Task: estimate the DFT-PBEsol result for BaAgPTe4 [I-4] (remark: doubtful: it relaxed to a cell whose proportions differ from the given one's by over 8%).
Answer: threshold energy for strong absorption (10 per micrometer) 0.899 eV, reflectivity R(λ = 589 nm) 33.81 %, index of refraction n for 589 nm light 3.599, extinction coefficient k at 589 nm 0.773, index of refraction n for 193 nm light 1.431 and extinction coefficient k at 193 nm 1.787

Q: What does DFT-PBEsol give for Ni4CuIn [F-43m]?
A: The heat of formation is 0.02 eV/atom.